First-principles data

With r2SCAN+rVV10, we obtain for a Mg monomer on Re(0001) a d$_{min}$(adatom–Re) at the saddle point of the lowest-energy hopping path of 2.70 angstrom, an elevation above the unadsorbed surface's outermost atom at the activated state of the easiest hop of 2.28 angstrom, a Bader charge at the transition state of the lowest-barrier hop of 1.15 e and an absolute value of the Hirshfeld-projected spin moment on the adatom, easiest-hop TS of 0.00 μB.